Computed values

Ni3 Si1 (Pm-3m, No. 221), added Cu atom, kick-out configuration on an Ni site by r2SCAN → net Bader charge of copper 0.10 e, Cu magnetic moment 0.01 μB, relaxation volume ΔV_rel 20.0 Å^3, nearest Cu–Ni separation 2.47 angstrom, nearest Cu–Si separation 2.57 angstrom
clean Cu(111), surface Cu atom (bonded to 9 Cu, and to Si of the adsorbate; level with the adsorbate-free surface's top heavy atom; one of 2 alike) beside the adsorbed product of the step SiH3* → SiH2* + H* (earlier: SiH4 dissociates at its bond to H), coverage 1.14 × 10¹⁴ cm⁻² by r2SCAN on r2SCAN+rVV10 geometries (remark: the product may have lower forms) → ground-state partial charge on Cu from Bader analysis -0.15 e, Bader charge of Cu with the core hole (hole charge included) 0.38 e
bare Ir(111), Cu atom (in C5H7CuO2; bonded to 2 O, and to 3 Ir of the surface) of the adsorbed product of the step Cu(acac)2 → Cu(acac)* + acac*, coverage 0.98 per nm² by r2SCAN on r2SCAN+rVV10 geometries (remark: the product may have lower forms) → ground-state partial charge on Cu from Bader analysis 0.70 e, Bader charge of Cu with the core hole (hole charge included) 1.09 e, adsorbate's uptake of Bader electrons in response to core ionisation (overstates the charge transfer) 0.71
Au (Fm-3m), Cu migration by the vacancy mechanism, on Au's site, paired with a vacancy of Au by r2SCAN → Bader charge on Cu in the most stable configuration 0.44 e, magnetic moment of Cu in the lowest-energy state 0 μB, relaxation volume in the lowest-energy state -11.9 Å^3, closest Cu-Au contact in the lowest-energy structure 2.84 angstrom